DFT results

ZrRhNiIn (F-43m), Ga substituting for In, 1 in 8; DFT-PBEsol; ΔE_sub -0.38 eV
Cu1 In1 Lu1 (P-62m); DFT-PBEsol; lowest zone-center optical phonon frequency (negative if imaginary) 74.53 cm⁻¹
Ag2 Ru1 V1 (101) surface (P4/nmm), 8.6 Å film; hybrid DFT (HSE06) (remark: doubtful: it includes the strain energy of another functional's geometry); specific surface energy 1.79 J/m²
Bi1 Sb5 Se9 (Cm); rev-vdW-DF2; formation energy per atom -0.29 eV per atom